Calculated properties

AlH(CH3)2* → AlH(CH3)* + CH3* over NiAl(110) terminated by Al and Ni, cyclopentadienyl precoverage 3.7 nm⁻², A = 1.64 nm²
functional: r²SCAN+rVV10//rev-vdW-DF2
remark: this method puts whole depositions too far uphill; the layer rearranges into a higher form than its reference, and a lower one may exist
ΔrE for separately adsorbed species: 0.30 eV

amorphous SiOₓ with x = 1.5 (modelled as Si44O66), reaction Si-Si + H2 → Si-H + H-Si of one molecule with one Si-Si bond, at one 2.34 Å bond picked as typical, with the attacked Si bonded to 2 O and 2 Si, and the leaving Si to 4 Si at angles of 96°, 97° and 104° to the bond
functional: r²SCAN on r²SCAN+rVV10 geometries
remark: the same calculation in r2SCAN+rVV10 missed its lab check on reaction energies; the glass is a bond-switching model
ΔEr with respect to the isolated gas molecule and the empty glass host (exothermic if < 0): 0.59 eV

the reaction Cu(hfac)2* + O* → Cu(hfac)* + CF3C(O)2CHC(CF3)O* on Cu(111), hfac: hexafluoroacetylacetonate
functional: rev-vdW-DF2
remark: this method puts whole depositions too far uphill
ΔrE for separately adsorbed species: -0.06 eV

OH-terminated α-cristobalite SiO2(101) with 4.9 OH nm⁻² as single silanols, reaction O-AlEt2* + H2O2 → O-AlEt(OOH)* + C2H6 (co-reactant's ligand exchange; following O-H* + AlEt3 → O-AlEt2* + C2H6; the grafted Al is bonded to one O and one OH of the surface), simulation cell of area 1.63 nm²
functional: HSE06-D3(BJ)//r²SCAN+rVV10 with a ωB97M-V cluster correction
remark: not checked against measurements
overall reaction energy ΔE (isolated reactants → isolated products): -1.36 eV
reaction energy ΔEr before product desorption, referenced to the separated reactants: -1.29 eV

cyclo[CH(SiI3)CHCHCHCH]* → Cp(ads) + SiI3* on the Co/Si-terminated (110) surface of CoSi2
functional: rev-vdW-DF2
remark: not checked against measurements
ΔrE for separately adsorbed species: -1.08 eV

the reaction Ru(Me-amd)2(CO)2* → Ru(CH3NC(CH3)NCH2)(Me-amd)(CO)2* + H* on Al/Ru-terminated RuAl(110), Me-amd: N,N'-dimethylacetamidinate
functional: rev-vdW-DF2
remark: this method puts whole depositions too far uphill
ΔrE for separately adsorbed species: -0.76 eV

amorphous HfSiO4, reaction Hf-O + H2S → Hf-SH + H-O of one molecule with one Hf-O bond, at one 2.09 Å bond picked for a low transition state, with the attacked Hf bonded to 6 O, and the leaving O to 3 Hf at angles of 97° and 151° to the bond
functional: PBE0-D3(BJ) on r²SCAN+rVV10 geometries
remark: the same calculation in r2SCAN+rVV10 missed its lab check on reaction energies; a learned potential made the glass; other bonds change too; the search is unsure in glasses with a metal; the attacked bond doesn't fully break
ΔEr with respect to the isolated gas molecule and the empty glass host (exothermic if < 0): -0.44 eV

Ge(111) with every top Ge atom bearing a single F, etch step F(g) → F (on the site's own Ge), with none of the surface's bonds parted (the first reaction of F• near the Ge-Ge back bond of (*Ge)2GeF2; once the site has reacted with 1 F2), cell area 1.25 nm²
functional: rev-vdW-DF2//r²SCAN+rVV10
remark: not checked against measurements; an adsorbed atom starts beneath the surface; its electronic state is in doubt
energy of reaction, separated reactants to product: -3.38 eV